Simulation summary

| crystal | space group | method | remark | formation energy [eV/atom] |
|---|---|---|---|---|
| Al3Os4Si | P4/mmm, tetragonal | PET-OMat-S (machine-learned potential) | - | -0.40 |
| Ti2GaC | R3m | LDA | doubtful: it includes the strain energy of another functional's geometry | -0.79 |
| Ga2Se5 | I4/m, tetragonal | HSE06 | - | -0.44 |
| Pb3STeSe | C2/m | r2SCAN+rVV10 | doubtful: it includes the strain energy of another functional's geometry | -0.62 |